Calculated properties

Compound & Symmetry & System & Method & Remark & Work function [eV] & lab value \\
\hline
dhcp Pd & - & (0001)-oriented surface, 6.8 Å film & DFT (PBEsol) & - & 5.4 & Pd (Fm-3m): work function = 5.12 eV (given as minus the chemical potential of the bulk metal) \\
SrSnP & P4/nmm, No. 129 & (100)-oriented surface, 10.8 Å film & RPBE+D3 & - & 3.4 & - \\
B1 MnO & - & (001)-oriented surface, 10.8 Å film & PBE+U & not the ground state; doubtful & 3.0 & - \\
Co2NiSi6 & I4/mmm, No. 139 & (100)-oriented surface, 5.6 Å film & DFT (PBEsol) & doubtful: the cells may differ in a second way, such as a distortion that only some of them made, so their differences needn't come from the stated change & 4.9 & - \\
Co3Au & Pm-3m, No. 221 & (111)-oriented surface, 6.3 Å film & DFT (PBE) & - & 4.8 & - \\
CaF2-type NiSi2 & - & (110)-oriented surface, 3.8 Å film & DFT (PBE) & - & 4.5 & NiSi2 (Fm-3m): work function = 5.03 eV \\
TaW2 & - & (10-10) film, about 8 Å thick ({211} on the underlying cubic axes), with Mo for the outermost W & DFT (PBE) & - & 4.0 & - \\
RhPd2 & C2/m & (100) surface, 13.5 Å film & DFT (PBE) & - & 5.2 & - \\